Simulation summary

HSE06 predicts that B1 HfN has a D(E) averaged from about 0.4 eV below to about 0.4 eV above E_F of 0.260 states/eV per atom.
N12 gives tantalum-site iridium in α-Ta₂C (8.33% Ir substitution) a D(E) averaged from about 0.4 eV below to about 0.4 eV above E_F of 0.339 states/eV per atom.
HISS predicts that silver-site magnesium (site 5 of 5) in Ag₄Cu (P4/mmm, no. 123) (6.25% Mg substitution) (remark: doubtful: differences from other cells or methods may come from unequal k-meshes, smearings or other settings) has a D(E) averaged from about 0.4 eV below to about 0.4 eV above E_F of 0.224 states/eV per atom.
WC gives CoPd₅HfGe₄ (Amm2, no. 38) a D(E) averaged from about 0.4 eV below to about 0.4 eV above E_F of 0.458 states/eV per atom.
r2SCAN predicts that a neutral O interstitial in Ti3Cu2O (P4132) (24-atom cell) has a D(E) averaged from about 0.4 eV below to about 0.4 eV above E_F of 0.803 states/eV per atom.
r2SCAN+SOC predicts that Ba₁₂AlZn₂ (I4/m, no. 87) has a D(E) averaged from about 0.4 eV below to about 0.4 eV above E_F of 1.091 states/eV per atom.
PBEsol gives Pb substituting for As in LaRhAsO (P4/nmm) (1 in 8) a D(E) averaged from about 0.4 eV below to about 0.4 eV above E_F of 0.414 states/eV per atom.
HSE12s gives sulfur-site chlorine in Pt₂AgS₄ (I4₁/amd, no. 141) (substitution level 1/16) a D(E) averaged from about 0.4 eV below to about 0.4 eV above E_F of 0.165 states/eV per atom.
HISS gives NbBC (P-6m2, no. 187) a D(E) averaged from about 0.4 eV below to about 0.4 eV above E_F of 0.269 states/eV per atom.
HSE06 predicts that a neutral molybdenum interstitial in Mo₂SnSe₆ (Cm, no. 8) (27-site supercell) (remark: doubtful: the average over energy may be far from the value at the Fermi level itself, and can even change the other way) has a D(E) averaged from about 0.4 eV below to about 0.4 eV above E_F of 0.123 states/eV per atom.
HSE06 predicts that Ti4Ag3 (I4/mmm) has a D(E) averaged from about 0.4 eV below to about 0.4 eV above E_F of 0.377 states/eV per atom.
PBEsol predicts that SrIn (C2/m, no. 12) has a D(E) averaged from about 0.4 eV below to about 0.4 eV above E_F of 0.489 states/eV per atom.
LDA gives carbon-site nitrogen (site 3 of 6) in Sn₃Si₅C₆Ge₂ (R3m, no. 160) (16.7% N substitution) a D(E) averaged from about 0.4 eV below to about 0.4 eV above E_F of 0.209 states/eV per atom.
LDA gives the neutral hafnium vacancy in HfMoN (P3m1, no. 156) (27-site supercell) a D(E) averaged from about 0.4 eV below to about 0.4 eV above E_F of 0.492 states/eV per atom.
HISS gives cesium-site potassium in Cs₂WClBr₅ (I4mm, no. 107) (substitution level 1/8) (remark: doubtful: it relaxed to a cell whose proportions differ from the given one's by over 8%) a D(E) averaged from about 0.4 eV below to about 0.4 eV above E_F of 0.007 states/eV per atom.
r2SCAN+SOC predicts that Cu10Sn5Te14I (P1) (remark: doubtful: the average over energy may be far from the value at the Fermi level itself, and can even change the other way) has a D(E) averaged from about 0.4 eV below to about 0.4 eV above E_F of 0.238 states/eV per atom.
HSE06 predicts that neutral oxygen at an interstitial site in Ta₄Al₂CN (P-3m1, no. 164) (32-site supercell) has a D(E) averaged from about 0.4 eV below to about 0.4 eV above E_F of 0.248 states/eV per atom.
r2SCAN gives neutral antisite platinum on the scandium sublattice (site 2 of 3) in Sc₅PtNi₄ (P4/mmm, no. 123) (40-site supercell) a D(E) averaged from about 0.4 eV below to about 0.4 eV above E_F of 0.612 states/eV per atom.
PBEsol gives a neutral S vacancy in Cu3AsS4 (P-43m) (32-atom cell) a D(E) averaged from about 0.4 eV below to about 0.4 eV above E_F of 0.363 states/eV per atom.
LDA gives beta′-TiNi₂Al a D(E) averaged from about 0.4 eV below to about 0.4 eV above E_F of 0.772 states/eV per atom.
vdW-DF2 gives aluminum-site zinc in Ti₅Al₂C₃ MAX phase (substitution level 1/8) a D(E) averaged from about 0.4 eV below to about 0.4 eV above E_F of 0.418 states/eV per atom.
r2SCAN+SOC predicts that Pb substituting for Bi in Mg2InBi (P4/mmm) (1 in 8) has a D(E) averaged from about 0.4 eV below to about 0.4 eV above E_F of 0.353 states/eV per atom.
PBEsol gives germanium-site indium in Mn₆Ge₂P (P-62m, no. 189) (substitution level 1/6) a D(E) averaged from about 0.4 eV below to about 0.4 eV above E_F of 0.868 states/eV per atom, a degree of spin polarisation around E_F of 42.47 %, a net magnetic moment of the simulation cell (spin only) of 26.73 Bohr magnetons and a largest local magnetic moment (spin contribution) of 2.792 Bohr magnetons.
rMS-RPBEl gives W₃GeSi₅ (Fmm2, no. 42) a D(E) averaged from about 0.4 eV below to about 0.4 eV above E_F of 0.134 states/eV per atom.
r2SCAN+SOC gives gold-site zinc (11-fold site) in Au₂CuSn (R3m, no. 160) (6.25% Zn substitution) a D(E) averaged from about 0.4 eV below to about 0.4 eV above E_F of 0.319 states/eV per atom.
GAM predicts that Fe₄NiPt₅Cu₂ (I4/mmm, no. 139) has a D(E) averaged from about 0.4 eV below to about 0.4 eV above E_F of 0.677 states/eV per atom, a degree of spin polarisation around E_F of -50.54 % and a largest local magnetic moment (spin contribution) of 3.073 Bohr magnetons.
HSE06 gives Cu₃ZnAl₂ (Imma, no. 74) a D(E) averaged from about 0.4 eV below to about 0.4 eV above E_F of 0.141 states/eV per atom.
r2SCAN+D3(BJ) predicts that a neutral Hf vacancy in HfZr2O (Pnna) (32-atom cell) has a D(E) averaged from about 0.4 eV below to about 0.4 eV above E_F of 0.557 states/eV per atom.
r2SCAN+SOC gives vanadium-site molybdenum in VCrB₂ (Amm2, no. 38) (substitution level 1/7) a D(E) averaged from about 0.4 eV below to about 0.4 eV above E_F of 0.510 states/eV per atom.
vdW-DF-cx predicts that β-Ta₂N has a D(E) averaged from about 0.4 eV below to about 0.4 eV above E_F of 0.378 states/eV per atom.
LDA predicts that Sc₂Cu₁₀Ga₁₃Si (Cm, no. 8) has a D(E) averaged from about 0.4 eV below to about 0.4 eV above E_F of 0.271 states/eV per atom.
TM gives neutral hydrogen at an interstitial site in Hf₅ZrC₃N₃ (P3m1, no. 156) (36-site supercell) a D(E) averaged from about 0.4 eV below to about 0.4 eV above E_F of 0.215 states/eV per atom.